Simulation summary

We ran HSE06 on Y on the C site in 4H-SiC (#186) (Wyckoff site 2a, coordination number 4 with Si ligands, mean distance 1.89 Å, each chemical potential equal to the energy per atom of the pure element) (remark: an unsure finite-size correction; a hybrid suits this metal reservoir poorly; not checked against measurements) and found that its formation energy with Fermi level at valence band top (charge +5) is 4.45 eV.